Simulation summary

| Formula | Case | Method | Remark | Dopant solution energy (bixbyite Gd2O3 consumed, monoclinic ZrO2 formed) [eV per Gd] | Change in the vacuum level difference across the slab relative to the undoped slab (surface closer to the dopants minus surface farther away) [eV] |
|---|---|---|---|---|---|
| m-ZrO2 (001) slab in vacuum (P21/c, 6 cation layers) | 2×1 supercell, non-passivated, 2 Gd_Zr and 1 V_O in each 54 Å² cell, dopants placed in the outermost cation layer | r²SCAN+rVV10 | not checked against measurements | -0.155 | -1.22 |